LDA gives vacancy-compensated Be-doped Pca2₁ HfO2, Be on 3.12% of cation sites and vacancies on 1.56% of O sites (film orientation (001), biaxial strain -2%, one Hf31BeO63 SQS, switching path: uniform, via Pbcm, oxygen through the cation planes) (remark: not checked against measurements) an activation barrier for ferroelectric switching of 142.2 meV per formula unit, an energy of the switched state relative to the initial state, with the dopant sites unchanged of 9.2 meV per formula unit and a spontaneous polarisation along c, taken as half the switched charge of 70.3 μC/cm2.

r²SCAN+rVV10 predicts that In-substituted wurtzite GaN (16.7% cation-site substitution) ((0001)-oriented film at +2% biaxial strain, single Ga40In8N48 special quasirandom structure, lowest unconstrained polarization-switching path found for 48 formula units) (remark: not checked against measurements) has an activation barrier for ferroelectric switching of 107.0 meV per formula unit.

r²SCAN gives vacancy-compensated Tb-doped Pca2₁ HfO2, Tb on 6.25% of cation sites and vacancies on 1.56% of O sites (σ = 0, Hf30Tb2O63 SQS (one configuration), lowest path found for P reversal of 32 f.u., no constraint on the path) (remark: not checked against measurements) an activation barrier for ferroelectric switching of 55.0 meV per formula unit.

r²SCAN+rVV10 gives wurtzite GaN with Ca on 4.17% of the cation sites and Sn on 4.17% of the cation sites (stress-free, one quasi-random Ga44Ca2Sn2N48 cell, uniform polarization reversal through the layered hexagonal structure) (remark: not checked against measurements) an activation barrier for ferroelectric switching of 441.1 meV per formula unit, an energy of the switched state relative to the initial state, with the dopant sites unchanged of 2.0 meV per formula unit and a spontaneous polarisation along c, taken as half the switched charge of 130.4 μC/cm2.

r²SCAN+rVV10 predicts that zirconium-doped wurtzite Al0.75Sc0.25N (6.25% of the cation sites) with 2.08% compensating cation vacancies ((0001)-oriented film at -2% biaxial strain, single Al32Sc12Zr3N48 special quasirandom structure, lowest unconstrained polarization-switching path found for 48 formula units) (remark: not checked against measurements) has an activation barrier for ferroelectric switching of 70.3 meV per formula unit.

PBEsol predicts that wurtzite ZnO with Cd on 8.33% of the cation sites ((0001) film at 0% biaxial strain, one quasi-random Zn44Cd4O48 cell, uniform polarization reversal through the layered hexagonal structure) (remark: not checked against measurements) has an activation barrier for ferroelectric switching of 241.4 meV per formula unit, an energy of the switched state relative to the initial state, with the dopant sites unchanged of 0.0 meV per formula unit and a spontaneous polarisation along c, taken as half the switched charge of 83.6 μC/cm2.

HSE06 on r²SCAN+rVV10 geometries gives Zn/Hf co-substituted wurtzite AlN with cation-site fractions of 16.7% Zn and 16.7% Hf ((0001)-oriented film at -2% biaxial strain, single Al32Zn8Hf8N48 special quasirandom structure, lowest unconstrained polarization-switching path found for 48 formula units) (remark: not checked against measurements) an activation barrier for ferroelectric switching of 68.2 meV per formula unit.

PBEsol predicts that Zn/Si co-substituted wurtzite AlN with cation-site fractions of 16.7% Zn and 16.7% Si ((0001)-oriented film at -3% biaxial strain, single Al32Zn8Si8N48 special quasirandom structure, lowest unconstrained polarization-switching path found for 48 formula units) (remark: not checked against measurements) has an activation barrier for ferroelectric switching of 98.0 meV per formula unit.

HSE06 on r²SCAN+rVV10 geometries predicts that Hf0.5Zr0.5O2 (Pca2₁) ((011)-oriented film at -3% biaxial strain, single Hf16Zr16O64 special quasirandom structure, lowest unconstrained polarization-switching path found for 32 formula units) (remark: not checked against measurements; the path passes a structure below both polar states) has an activation barrier for ferroelectric switching of 10.4 meV per formula unit.

PBEsol predicts that Mg/Hf co-substituted wurtzite Al0.75Sc0.25N with cation-site fractions of 2.08% Mg and 2.08% Hf (σ = 0, Al34Sc12HfMgN48 SQS (one configuration), lowest path found for P reversal of 48 f.u., no constraint on the path) (remark: not checked against measurements) has an activation barrier for ferroelectric switching of 66.3 meV per formula unit.

r²SCAN gives vacancy-compensated Ga-doped Pca2₁ ZrO2, Ga on 6.25% of cation sites and vacancies on 1.56% of O sites (film orientation (001), biaxial strain -3%, one Zr30Ga2O63 SQS, switching path: uniform, via Pbcm, oxygen through the cation planes) (remark: not checked against measurements) an activation barrier for ferroelectric switching of 98.5 meV per formula unit, an energy of the switched state relative to the initial state, with the dopant sites unchanged of 12.7 meV per formula unit and a spontaneous polarisation along c, taken as half the switched charge of 69.7 μC/cm2.

PBEsol predicts that polar orthorhombic (Pca21) HfO2 with Al on 12.5% of the cation sites and W on 6.25% of the cation sites (stress-free, one quasi-random Hf26Al4W2O64 cell, lowest unconstrained path found for polarization reversal in 32 formula units) (remark: not checked against measurements; the path passes a structure below both polar states; its saddle is one of uniform reversal) has an activation barrier for ferroelectric switching of 4.2 meV per formula unit.